{"compound": "Sc2SiS", "space_group": "R-3m", "system": "(11-20) facet, 5.5 Å film", "method": "r2SCAN", "work function φ [eV]": 4.0}
{"compound": "hafnon (hafnium(IV) silicate)", "system": "neutral oxygen vacancy, 36-atom cell, from the pure elements", "method": "SevenNet-l3i5+D3(BJ) (machine-learned potential)", "formation energy E_f [eV]": 5.6}
{"compound": "RaGa2Br6", "space_group": "R3", "system": "freestanding sheet, 4 layers", "method": "rVV10", "remark": "doubtful", "ionization energy [eV]": 6.8}
{"compound": "Sc4AgZn5", "space_group": "P4/mmm", "method": "MACE-MPA-0 (machine-learned potential)", "formation energy [eV per atom]": -0.3}
{"compound": "RbAu2AsS4", "space_group": "I222", "system": "(001) facet, 8.6 Å film", "method": "GAM", "surface energy [J m-2]": 0.1}
{"compound": "FePt5", "space_group": "P-62m", "system": "(10-10) facet, 12.4 Å film", "method": "HSE06", "work function φ [eV]": 5.1}
{"compound": "Fr2VBr6", "space_group": "Fm-3m", "system": "vanadium-site indium, 1 in 4", "method": "r2SCAN", "remark": "doubtful: the cells may be in different spin or electronic states, so their differences needn't come from the stated change", "electronic density of states near the Fermi level (within about 0.4 eV) [states/eV per atom]": 0.515, "spin polarization near E_F [%]": 34.10}
{"compound": "TlCdF2Br", "space_group": "P4mm", "system": "freestanding sheet, 3 layers", "method": "r2SCAN+rVV10", "cleavage energy [J m-2]": 1.9}
{"compound": "Ta5Au", "space_group": "Cmmm", "system": "(100) surface, 3.4 Å film", "method": "PET-MAD-S 1.6 (machine-learned potential)", "surface energy [J m-2]": 2.8}
{"compound": "NbZrTi2As2", "space_group": "Cmcm", "method": "r2SCAN", "Debye temperature from elastic constants [K]": 416.9}
{"compound": "HfRhCuAl", "space_group": "F-43m", "method": "SG4", "electronic density of states near the Fermi level (within about 0.4 eV) [states/eV per atom]": 0.562}
{"compound": "TaIrZn2", "space_group": "F-43m", "system": "zinc-site nickel (next to 4 Ir and 4 Zn), 1 in 16", "method": "PBEsol", "remark": "doubtful", "energy of substitution [eV]": 0.8}
{"compound": "TiTa2VSi8", "space_group": "C2", "system": "neutral H interstitial, 36-atom cell, from the pure elements", "method": "HSE06", "remark": "doubtful: it includes the strain energy of another functional's geometry", "formation energy E_f [eV]": 1.5}
{"compound": "Mn2SnF6", "space_group": "P-31m", "system": "(11-20) facet, 11.1 Å film", "method": "LDA", "remark": "doubtful: it includes the strain energy of another functional's geometry", "surface energy [J m-2]": 0.4}
{"compound": "LaFI2", "space_group": "P6_3/mmc", "method": "rev-vdW-DF2", "formation energy [eV per atom]": -2.7}
{"compound": "Ti6CN2", "space_group": "P4_2/mnm", "method": "PET-MAD-S 1.6 (machine-learned potential)", "lowest ω_opt(Γ) (< 0 if imaginary) [cm-1]": 136.9}